Computed values

formula, space group, case, functional, result
Sn5Ge10Pb, P3m1, -, SCAN, density of states N(E) averaged over approximately E_F ± 0.4 eV 0.122 states/eV per atom
Ru2Cu4Al5In3, C2, -, r2SCAN meta-GGA, density of states N(E) averaged over approximately E_F ± 0.4 eV 0.341 states/eV per atom
HfMn2Al5, I4/mmm, -, r2SCAN meta-GGA, density of states N(E) averaged over approximately E_F ± 0.4 eV 0.384 states/eV per atom; largest atomic spin magnetic moment 2.994 μB
TaNb5W4Al2, I4mm, -, r2SCAN meta-GGA, density of states N(E) averaged over approximately E_F ± 0.4 eV 0.557 states/eV per atom
pentaniobium trisilicide, I4/mcm, ε_biax = -1.2% in the (110) plane, HSE06 hybrid DFT, density of states N(E) averaged over approximately E_F ± 0.4 eV 0.326 states/eV per atom
Co3RuNi4Si4, P-1, ε_biax = +1% in the (100) plane, HSE06 hybrid DFT, density of states N(E) averaged over approximately E_F ± 0.4 eV 0.495 states/eV per atom
ZrSn3S7Te, P3m1, under uniaxial strain of -0.8% in the [1-100] direction, DFT-LDA, density of states N(E) averaged over approximately E_F ± 0.4 eV 0.168 states/eV per atom
Bi2Ta2O7, Fd-3m, -, vdW-DF-C09, density of states N(E) averaged over approximately E_F ± 0.4 eV 0.519 states/eV per atom
Fe3Pt8, C2/m, -, PBEsol+SOC, density of states N(E) averaged over approximately E_F ± 0.4 eV 1.000 states/eV per atom; largest atomic spin magnetic moment 3.117 μB; largest orbital moment magnitude on any atom 0.071 μB
HfNbTaTiC4, P-1, ε_biax = -2.4% in the (100) plane, BEEF-vdW, density of states N(E) averaged over approximately E_F ± 0.4 eV 0.288 states/eV per atom
SrCaPd2CuGe3, P1, under uniaxial strain of +2% in the [001] direction, r2SCAN meta-GGA, density of states N(E) averaged over approximately E_F ± 0.4 eV 0.530 states/eV per atom; E_strained − E_unstrained 1.279 meV/atom; uniaxial normal stress (compression negative) 1.133 GPa
W3ReO12, I4mm, -, DFT-LDA, density of states N(E) averaged over approximately E_F ± 0.4 eV 0.124 states/eV per atom